{"compound": "CH₃CH₂OH* dissociation to CH₃CH₂O* + H* on CH₂CHCH₂/Ir(111) with 2.9 CH₂CHCH₂ species/nm²", "system": "1.03 nm² cell", "method": "harmonic transition-state theory on r2SCAN+rVV10//rev-vdW-DF2", "remark": "the same calculation in rev-vdW-DF2 missed its lab check on clean surfaces' barriers", "base-10 logarithm of the forward reaction rate constant in s⁻¹ at 200 °C": 6.8, "base-10 logarithm of the forward reaction rate constant in s⁻¹ at 300 °C": 7.7, "base-10 logarithm of the forward reaction rate constant in s⁻¹ at 400 °C": 8.2}
{"compound": "reaction TiCpCl* → TiCl* + (Cp)* on Si/Ti-terminated C54-TiSi2(131) (axes a < b < c)", "method": "harmonic transition-state theory on RPBE//rev-vdW-DF2", "remark": "the saddle has no imaginary mode on a rigid slab; the surface itself rearranges; DFT didn't follow the whole path", "base-10 logarithm of the forward reaction rate constant in s⁻¹ at 200 °C": -3.9, "base-10 logarithm of the forward reaction rate constant in s⁻¹ at 300 °C": -1.0, "base-10 logarithm of the forward reaction rate constant in s⁻¹ at 400 °C": 1.0, "log10(k_rev/s⁻¹) at 300 °C, per site at unit coverages": 6.9}
{"compound": "the reaction MoO2(acac)2* → MoO2(acac)* + acac* on Mo(110) precovered with 3.4 C2H5 per nm²", "system": "1.75 nm² cell, acac: acetylacetonate", "method": "harmonic transition-state theory on rev-vdW-DF2", "remark": "this method missed its lab check on clean surfaces' barriers; the barrier may be far too high, as the path may not begin at the reactant's lowest pose; the barrier may be far too high, as the top wasn't joined to the reactant; no saddle, as the path falls straight to the products; may be too fast, as any rise to the separated fragments isn't counted", "base-10 logarithm of the forward reaction rate constant in s⁻¹ at 200 °C": 7.0, "base-10 logarithm of the forward reaction rate constant in s⁻¹ at 300 °C": 8.0, "base-10 logarithm of the forward reaction rate constant in s⁻¹ at 400 °C": 8.8, "log10 of the reactive sticking probability at 300 °C, assuming no blocking by the layer": 0.0}
{"compound": "CH₃CH₂I* dissociation to CH₂CH₂I* + H* on PF₃/Rh(111) with 3.0 PF₃ species/nm²", "system": "1.01 nm² cell", "method": "harmonic transition-state theory on rev-vdW-DF2", "remark": "this method missed its lab check on clean surfaces' barriers; further bonds break past the saddle", "base-10 logarithm of the forward reaction rate constant in s⁻¹ at 200 °C": 4.6, "base-10 logarithm of the forward reaction rate constant in s⁻¹ at 300 °C": 6.0, "base-10 logarithm of the forward reaction rate constant in s⁻¹ at 400 °C": 6.9}